Formula, System, Theory, Remark, "Adsorption energy with surface reaction, referenced to the gas-phase molecule (exothermic negative) [eV]"
"ZnEt2 adsorbed on AlN(0001), with three F for every four top Al atoms", "coverage 1.00 per nm², reacted: split into ZnC2H5 (on F) and C2H5 (on Al), 1 Zn-C bond opened", RPBE-D3//r2SCAN+rVV10, not checked against measurements; the slab has an unscreened polarization field; other products may be lower, -2.68
O3 adsorbed on bare anatase TiO2(001), "coverage 0.78 per nm², reacted: split into O2 (on O and Ti) and O (on O and Ti), 1 O-O bond opened", RPBE-D3//r2SCAN+rVV10, "the real surface's reconstruction is left out; the surface is metastable, as it has a lower form; other products may be lower", -1.18
WF6 adsorbate on a clean amorphous Al2O3 substrate, "coverage 0.90 per nm², reacted: split into WF5 (on Al and O) and F (on Al), 1 W-F bond opened", RPBE-D3//r2SCAN+rVV10, "not checked against measurements; one small patch, and a learned potential made the glass; other products may be lower", -2.41
"Si2H6 adsorbed on fluorinated bixbyite In2O3(111), with 3.4 bridging F per nm²", "coverage 0.56 per nm², reacted: split into 2 × SiH3 (on O), 1 Si-Si bond opened", rev-vdW-DF2//r2SCAN+rVV10, "not checked against measurements; electrons probably enter the slab's conduction band, so it's sensitive to the cell and method; other products may be lower", -2.75
XeF2 adsorbed on bare bixbyite-structured Y2O3(111), "coverage 0.52 per nm², reacted: split into Xe (on Y) and 2 × F (on Y), 2 Xe-F bonds opened", HSE06-D3//r2SCAN+rVV10, not checked against measurements; other products may be lower, -3.59
MoCl5 adsorbed on bare β-Ga2O3(010), "coverage 0.73 per nm², reacted: split into MoCl3 (on O) and 2 × Cl (on Ga), 2 Mo-Cl bonds opened", HSE06-D3//r2SCAN+rVV10, "not checked against measurements; the surface is metastable, as it has a lower form; other products may be lower", -5.59
"HBr/InAs(110), clean surface", "coverage 0.64 per nm², reacted: split into Br (on In) and H (on As), 1 Br-H bond opened", HSE06-D3//r2SCAN+rVV10, the same calculation in r2SCAN+rVV10 missed its lab check; other products may be lower, -1.33
"SiMe3(NMe2) adsorbed on GaAs(100)-(2×2), ending in As dimers with one H each", "coverage 0.78 per nm², reacted: SiC5H16N (with H from the surface, unbound)", ωB97M-V//r2SCAN+rVV10, not checked against measurements; other products may be lower, -0.75
WCl6/m-HfO2(-111) (clean surface), "coverage 0.76 per nm², reacted: split into WCl5 (on Hf and O) and Cl (on Hf), 1 W-Cl bond opened", HSE06-D3//r2SCAN+rVV10, not checked against measurements; other products may be lower, -3.89
"hexafluoroacetylacetone (enol) adsorbed on GaN(0001), with OH on three in four of the top Ga atoms and H2O on the rest", "coverage 0.95 per nm², reacted: split into C5HO2F6 (unbound) and H (on O), 1 O-H bond opened", rev-vdW-DF2//r2SCAN+rVV10, "not checked against measurements; the slab has an unscreened polarization field; the surface is metastable, as it has a lower form; other products may be lower", -0.88
"Cl2 adsorbed on Ge(100)-(2×1), with one OH and one H on each dimer, and every OH on the same side of the row", "coverage 0.78 per nm², reacted: split into Cl (on Ge) and Cl (unbound), 1 Cl-Cl bond opened", ωB97M-V//r2SCAN+rVV10, not checked against measurements; other products may be lower, -3.01
"AlMe2(OiPr) adsorbed on bare TiN(111), ending in Ti", "coverage 1.08 per nm², reacted: split into AlC5H12O (on Ti) and H (on Ti), 1 C-H bond opened", vdW-DF2, "the same calculation in r2SCAN+rVV10 missed its lab check; counts from the monomer, though the vapour can be largely dimers; other products may be lower", -3.95
SiH2Cl2 adsorbed on bare 4H-SiC(11-20), "coverage 0.93 per nm², reacted: split into SiH2Cl (on C and Si) and Cl (on Si), 1 Si-Cl bond opened", RPBE-D3//r2SCAN+rVV10, the same calculation in r2SCAN+rVV10 missed its lab check; other products may be lower, -2.96
acetic acid adsorbed on α-cristobalite SiO2(101) with 4.9 Si-H per nm², "coverage 0.61 per nm², reacted: C2H5O2 (with H from the surface, on Si)", RPBE-D3//r2SCAN+rVV10, not checked against measurements; other products may be lower, -1.12
"SF6 adsorbed on Si0.5Ge0.5(100), with OH on each dimer's Si and H on its Ge, on alternate sides of the row", "coverage 0.82 per nm², reacted: split into SF4 (unbound) and 2 × F (on Si), 2 S-F bonds opened", HSE06-D3//r2SCAN+rVV10, not checked against measurements; one random arrangement of the alloy; other products may be lower, -3.07
TMIn adsorbed on the clean Au(111) surface, "coverage 0.86 per nm², reacted: split into InC2H6 (on Au) and CH3 (on Au), 1 In-C bond opened", rev-vdW-DF2, the same calculation in r2SCAN+rVV10 missed its lab check; the real surface's reconstruction is left out; other products may be lower, -1.32
O2 adsorbed on β-Si3N4(0001) with 6.0 Si-H and 6.0 NH per nm², "coverage 0.67 per nm², reacted: O2H (with H from the surface, on Si)", RPBE-D3//r2SCAN+rVV10, not checked against measurements; other products may be lower, -2.13
"SiH2Cl2/ZrN(100), clean surface", "coverage 0.73 per nm², reacted: split into SiH2Cl (on Zr) and Cl (on Zr), 1 Si-Cl bond opened", r2SCAN+rVV10, this method missed its lab check; other products may be lower, -3.24
SiH3(NMe2) adsorbed on bare monoclinic ZrO2(001), "coverage 0.93 per nm², reacted: split into SiC2H8N (on O and Zr) and H (on Zr), 1 Si-H bond opened", RPBE-D3//r2SCAN+rVV10, "not checked against measurements; the surface is metastable, as it has a lower form; other products may be lower", -2.02
4-hydroxypent-3-en-2-one (acetylacetone enol) adsorbed on the bare IrO2 (110) facet, "coverage 0.83 per nm², reacted: split into C5H7O2 (on Ir) and H (on O), 1 C-H bond opened", r2SCAN+rVV10, this method missed its lab check; the thin slab distorts; other products may be lower, -4.42
"EtOH adsorbed on hydroxylated tetragonal SrTiO3(001), SrO-ended, with 3.3 OH that bridge two Sr and 3.3 lattice OH per nm²", "coverage 0.83 per nm², reacted: split into C2H5O (on Sr) and H (on O), 1 O-H bond opened", HSE06-D3//r2SCAN+rVV10, "not checked against measurements; the real surface's reconstruction is left out; the surface is metastable, as it has a lower form; other products may be lower", -1.24
"SF6/Ni(111), clean surface", "coverage 1.20 per nm², reacted: split into SF3 (on Ni) and 3 × F (on Ni), 3 S-F bonds opened", vdW-DF2, the same calculation in r2SCAN+rVV10 missed its lab check; other products may be lower, -3.47
"Cl2/Pt(111), clean surface", "coverage 0.94 per nm², reacted: split into 2 × Cl (on Pt), 1 Cl-Cl bond opened", vdW-DF2, the same calculation in r2SCAN+rVV10 missed its lab check, -2.41
"iPrOH adsorbed on hydroxylated wurtzite ZnO(0001), with 5.6 bridging OH per nm²", "coverage 0.92 per nm², reacted: split into C3H7O (on Zn) and H (on O), 1 O-H bond opened", HSE06-D3//r2SCAN+rVV10, not checked against measurements; the slab has an unscreened polarization field; other products may be lower, -1.50